Calculated properties

- orthorhombic lithium magnesium nitride, (101)-oriented surface: DFT (r2SCAN) surface energy 1.12 J/m²
- TiHf₅N₅ (C2/m): DFT (r2SCAN) energy of formation -1.72 eV per atom
- CoLaGeN (P4/nmm): DFT (r2SCAN) density 7.45 g/cm³, energy above competing phases -46 meV/atom, cohesive energy 5.19 eV/atom, states at Fermi level 0.42 per eV per atom
- RuSn₈Pt₇S₈ (P1): DFT (r2SCAN) density 9.50 g/cm³, energy above competing phases 57 meV/atom, cohesive energy 4.58 eV/atom
- Zr₈O₂N₃ (C2/m), (111)-oriented surface: DFT (r2SCAN) work function 3.28 eV
- CdCuAgSiSe₄ (I4̄): r2SCAN+rVV10 density 5.52 g/cm³, energy above competing phases 7 meV/atom, cohesive energy 3.47 eV/atom
- Cu3Au-type PtNi₃, (211)-oriented surface: DFT (r2SCAN) work function 4.69 eV
- CuSn12Si16As3 (P1): DFT (r2SCAN) density 4.44 g/cm³, energy above competing phases 153 meV/atom, cohesive energy 3.82 eV/atom